First-principles data

## B2AsSb (R3m), +1% uniaxial strain along [0001]
MACE-MPA-0+D3(BJ) (machine-learned potential) results
volume: 16 Å³ per atom

## ordered W0.5Mo0.5O3 (Amm2), +2% biaxial strain in the (001) plane
CHGNet 0.3.0 (machine-learned potential) results
volume: 15 Å³ per atom